DFT results

SrSc₄Ru₄ (P4/nmm) / r²SCAN / total magnetic moment per atom 0.0 μB/atom
W₂As₃S₄ (101̄2) surface (P312) / r2SCAN+rVV10 (remark: may be polar) / E_surf 0.9 J/m2
Hf7Al2C5 (R-3m) / r²SCAN / mean atomic volume 15 Å^3/atom
Zr₄Ti₇SbO₂₄ (P1) / r²SCAN / total magnetic moment per atom 0.0 μB/atom
Bi₃AsO₆ (P1̄) / r²SCAN / bulk modulus K 24 GPa
Ba2NiNbO6 (R-3m) / r2SCAN+U / mean atomic volume 14 Å^3/atom
Ni2GeTe (P3m1) / r²SCAN / density 7.59 g/cm^3 / energy relative to the most stable decomposition products 19 meV per atom / cohesive energy E_c 4.10 eV per atom / D(E_F) 0.44 per eV per atom
B₃S₄F (P3₁21) / HSE06 / computed E_g 4.1 eV